DFT results

Calculations on orthorhombic BaSc4Ru2Sn (Cmcm) (compare: mixture) with DFT (PBEsol) yield a volume in PBEsol of 22.99 Å³ per atom and a formation energy in PBEsol of -0.555 eV per atom. Calculations on triclinic Ba5BeTa24O66 (P1) (compare: mixture) with DFT (PBEsol) yield a volume in PBEsol of 13.28 Å³ per atom and a formation energy in PBEsol of -2.965 eV per atom. Calculations on monoclinic Zr9N11 (P2/m) (compare: mixture) with DFT (PBEsol) yield a volume in PBEsol of 13.79 Å³ per atom and a formation energy in PBEsol of -1.671 eV per atom. Calculations on hexagonal Pt3SnBi2 (P63/mmc) (compare: mixture) with DFT (PBEsol) yield a volume in PBEsol of 21.78 Å³ per atom and a formation energy in PBEsol of -0.348 eV per atom.